Simulation summary

Zn2SnO4 (P4122) with Zr on 3.12% of the Zn sites (7.7×10²⁰ cm⁻³), periodic array of neutral dopants, site beside 6 O, at the undoped r2SCAN lattice, site symmetry 2, no spin-orbit coupling | TASK on r²SCAN geometries (remark: not checked against measurements; another form is close in energy, and other methods may prefer it) | mean energy of the Zr d level in the conduction band relative to the VBM: 4.98 eV | onset of the Zr d band within the conduction band, measured from the valence band top: 4.54 eV | energy above the valence band edge of the top of the Zr d level in the conduction band: 5.38 eV | occupancy of the Zr d level in the conduction band: 0.0 % | Zr-projected weight of the Zr d resonance in the conduction band: 53 %
Zn2SnO4 (P4122) with Zr on 6.25% of the Sn sites (7.7×10²⁰ cm⁻³), periodic array of neutral dopants, at the undoped r2SCAN lattice, no spin-orbit coupling | TASK on r²SCAN geometries (remark: not checked against measurements) | mean energy of the Zr d level in the conduction band relative to the VBM: 5.76 eV | onset of the Zr d band within the conduction band, measured from the valence band top: 5.34 eV | energy above the valence band edge of the top of the Zr d level in the conduction band: 6.06 eV | occupancy of the Zr d level in the conduction band: 0.0 % | Zr-projected weight of the Zr d resonance in the conduction band: 55 %